{"compound": "UOBr₃", "space_group": "C2/m", "method": "r²SCAN+rVV10", "net magnetic moment μ [μB per atom]": 0.00}